Calculated properties

crystal; system; theory; remark; EB(Ta 4f7/2) (EF = 0, calibrated to one experimental line) [eV]
bare cubic TaN(100), distorted; "surface Ta atom (bonded to 5 N, and to O of the adsorbate; 0.6 Å below the adsorbate-free surface's top heavy atom) beside intact adsorbed EtOH, coverage 0.65 per nm²"; RPBE ΔSCF on r2SCAN+rVV10 geometries; "its lab check passed, but had no case like this; the thin slab distorts; the surface is metastable, as it has a lower form; the slab is probably too thin, so it may be 0.4 eV off; its calibration, in a metal, may not carry over"; 23.81